Simulation summary

compound & system & method & remark & position of the vertical -2 → -3 level above the top of the valence band of Si$_{0.5}$Ge$_{0.5}$ [eV] & structural relaxation energy after vertical charging, q = -2 to q = -3 [eV] & position of the vertical -3 → -2 level above the top of the valence band of Si$_{0.5}$Ge$_{0.5}$ [eV] & structural relaxation energy after vertical charging, q = -3 to q = -2 [eV] & ΔQ between the relaxed geometries of charge states -2 and -3 [amu^½ Å] \\
\hline
a Si vacancy near the interface of SiO2 on relaxed Si0.5Ge0.5(001) & 8.9 Å into the Si0.5Ge0.5 from interface 2, at a site bonded to 2 Ge + 2 Si & HSE06 & one site in one model; one charge is only metastable; a nearby site is lower; a lower state of another sort isn't counted; this method missed its lab check; includes rebonding & 1.33 & 0.29 & 0.85 & 0.19 & 10.2 \\